When Fm-3m Na2O(111) on Cmcm Ta3N5(001) is calculated with r2SCAN+rVV10, the work of separation is 1.89 J/m², the shortest distance across is 1.98 Å and the interface dipole is -3.50 eV. We ran r2SCAN+rVV10 on barium antimonate (112̄0) on MgB₉N (0001) and found that its work of separation is 3.27 J/m², its shortest distance across is 1.42 Å and its interface dipole is -0.520 eV. When platinum (111) on aluminum antimonide (111)B, lattice match 3 is calculated with r2SCAN+rVV10 (remark: this method failed a lab check: work of separation), the work of separation is 3.55 J/m². We ran r2SCAN+rVV10 on ScAlN₂ (110) [wurtzite (10-10)] on boron arsenide (110) and found that its work of separation is 2.54 J/m², its shortest distance across is 1.54 Å and its interface dipole is -2.89 eV. When diniobium carbide (011) on scandium fluoride (100) is calculated with r2SCAN+rVV10 (remark: this method failed a lab check: work of separation), the work of separation is 1.34 J/m². When I41/amd WB(001) on Cmcm V2B3(010) is calculated with r2SCAN+rVV10, the work of separation is 5.82 J/m², the shortest distance across is 2.07 Å and the contact potential is 0.570 eV. When tetragonal germanium dioxide (110) on ditellurium pentoxide (001) is calculated with r2SCAN+rVV10, the work of separation is 0.991 J/m², the shortest distance across is 1.82 Å and the interface dipole is 0.784 eV. When tetragonal zirconia (100) on lutetium oxide (110) is calculated with r2SCAN+rVV10, the work of separation is 3.37 J/m², the shortest distance across is 2.09 Å and the interface dipole is 0.563 eV.